Calculated properties

Formula & Symmetry & System & Functional & Theoretical VBM–CBM gap [eV] \\
\hline
Hf10PbSi & C2/m & on the lattice of Ti10PbSi & DFT-HSE06 & 0.00 \\
SrHSCl & P63mc & - & MN15 & 6.08 \\